According to LAK on r2SCAN geometries, a Ga atom (bonded to 4 O; 3.53 Å from the defect) at an O vacancy holding one H (charge +1; as H on metal; the missing O was bonded to 2 In and 1 Ga; nearest metals Ga at 1.8 Å, In at 2.3 Å, In at 2.7 Å, Zn at 3.2 Å and In at 3.5 Å) in a-InGaZnO₄ (low density, 4.75 g/cc) (remark: such values missed their lab check; a learned potential made the glass) has a quadrupole coupling C_Q of ⁷¹Ga of 21.4 MHz.